Formula & Symmetry & System & Method & Remark & Fermi contact term of the ¹¹⁹Sn hyperfine interaction [MHz] & Anisotropic ¹¹⁹Sn hyperfine coupling constant b (A∥ = a + 2b) [MHz] \\
\hline
rutile SnO2 & P42/mnm & Sc on Sn's site, charge 0, spin 1/2, about Cs symmetry, nucleus: Sn with 6 O at 2.06 to 2.08 Å, 4.8 Å from the atom with the most spin, mean of 2 alike & DD-PBE0 on HSE06 geometries & the isotropic part lacks core polarization & 15.6 & -0.73 \\